DFT results

A Si atom (bonded to 3 O at 1.61 to 1.62 Å and 1 Si at 2.43 Å; 1.3 Å from the defect's centre; 4.4 Å into the amorphous SiO2 from the interface) at an O vacancy (charge 0; 3.9 Å into the amorphous SiO2 from the interface) in a stack of model 2 of the SiO$_{2}$/Si(001) interface was studied in r2SCAN ΔSCF on HSE06 geometries (remark: atoms' shifts narrowly missed their lab check; one small model of the interface; the frozen core made Si's shifts 12% too large in test molecules), where its Si 2p binding energy shift with respect to the same atom without the defect equals -0.61 eV.